Computed values

1. Ca6SSe3Te2 in C2/m, No. 12: DFT-HSE06 formation energy -2.07 eV per atom
2. BiAlF6 in R-3, neutral Bi vacancy, 32-atom cell: DFT-PBEsol net magnetic moment of the simulation cell (spin only) 3 μB, highest spin moment of any atom 0.195 μB
3. Ni4TiHf2Ge4 in Immm, No. 71, neutral Ge vacancy (9-fold site), supercell of 33 atoms: HSE12 DOS within ~0.4 eV of EF 0.218 states/eV per atom
4. (1 0 0)-oriented RhLaGeO surface in P4/nmm, No. 129, thickness t = 6.2 Å: GAM DOS within ~0.2 eV of EF 0.398 states/eV per atom
5. K3CrH6 in Fm-3m, (110) surface, 11.9 Å film: DFT-HSE06 magnetization M 0.30 μB/atom
6. In2AuPd8 in Immm, No. 71: HISS calculated E_gap 0.00 eV
7. V2SrBa2O8 in R-3m, No. 166: MS0 hole effective mass mh* harmonically averaged over directions 2.640 m0
8. Cd3PbS4 in Cm, No. 8: DFT-HSE06 minimum atomic pair distance r_min 2.505 Å